First-principles data

| formula | system | functional | remark | initial-state O 1s binding-energy shift (relative to its element's mean in the defect-free film) [eV] | initial-state O 1s binding-energy shift (relative to the same atom without the defect) [eV] |
|---|---|---|---|---|---|
| a-In-Ga-O (cation ratio In:Ga = 1:1) | O atom (bonded to 2 In and 1 Ga; 3.27 Å from the defect) at an O vacancy holding one H (charge +1; as H on metal; the missing O was bonded to 2 In and 1 Ga; nearest metals Ga at 1.7 Å, In at 2.1 Å, In at 2.8 Å, Ga at 3.1 Å and Ga at 3.2 Å) | DFT-r2SCAN | not checked against measurements; a learned potential made the glass; without the cell's charged background, about 0.2 eV higher per unit of positive charge; with the core hole its sign may differ | 0.19 | 0.18 |